LC-ωPBE-D3(BJ)/SMD//B3LYP-D4 run on aq. ClO⁻ oxidation of Si(OH)₃-GeH₃ (Si-Ge bond, cluster model for SiGe), 3 extra explicit waters, c(etchant) = 1 mol/L, oxidation in one step (remark: this method missed its lab check; only the oxidant's O transfer was searched, and its Cl transfer may be much faster; ωB97M-V's barriers for Ge and SiGe are far above those from measured etch rates) finished: Gibbs free energy barrier at 25 °C (largest rise from the reactants or any preceding minimum) = 44.8 kJ/mol, log10 k (Eyring, per bond, k in s⁻¹, 25 °C, 1 M etchant) = 4.9
optB88-vdW//rev-vdW-DF2 run on Ni(dmap)2 adsorbed on Ni/Si-terminated NiSi(111) precovered with 1.3 dmap per nm², 1.54 nm² cell, dmap: 1-dimethylamino-2-propoxide (remark: the same calculation in rev-vdW-DF2 missed its lab check on clean surfaces; an adsorbed state may be short-lived) finished: adsorption energy difference from the bare surface (positive if weaker) = 0.19 eV
r2SCAN run on one additional N atom incorporated in an amorphous W₃₆Si₁₄N₅₀ matrix, in one cell, at the most stable site, with nearby atoms Si 1.77, W 2.09, W 2.29, W 2.32 Å away (remark: a learned potential made the glass) finished: N vibrational frequency (frozen host, lowest of three modes) = 426 1/cm, second-highest of the three vibrational frequencies of N in the frozen host = 475 1/cm, highest of the three normal-mode frequencies of nitrogen in a rigid host = 709 1/cm
harmonic transition-state theory on r2SCAN+rVV10//rev-vdW-DF2 run on the reaction Cu(hfac)(cod)* → Cu(CF3C(O)CC(CF3)O)(cod)* + H* on Al-terminated θ-CuAl2(001) precovered with 3.8 CH3 per nm², 1.83 nm² cell, cod: 1,5-cyclooctadiene, hfac: hexafluoroacetylacetonate (remark: the same calculation in rev-vdW-DF2 missed its lab check on clean surfaces' barriers; the surface itself rearranges; a bond is so stretched that an adsorbate may be little more than its pieces; an adsorbed state may be short-lived; it may split as it lands; the search may have missed a lower arrangement of the layer; may be too fast, as any rise to the separated fragments isn't counted) finished: log10 of the rate constant of the forward reaction in s⁻¹ at 200 °C = -11.8, log10 of the rate constant of the forward reaction in s⁻¹ at 300 °C = -7.3, log10 of the rate constant of the forward reaction in s⁻¹ at 400 °C = -4.1